Computed values

Formula	Symmetry	Theory	Real part of the dielectric constant at a wavelength of 633 nm	Imaginary relative permittivity (2nk) at 633 nm
NbCo5 intermetallic	Cmmm, #65	DFT (r2SCAN)	5.1	38
Nb2Fe5SiB2	P4/mbm, #127	DFT (r2SCAN)	19	27
HfZr2InN	P4/mmm	DFT (r2SCAN)	13	16
Dy2OsB6 (dysprosium osmium boride)	Pbam, #55	DFT (r2SCAN)	14	14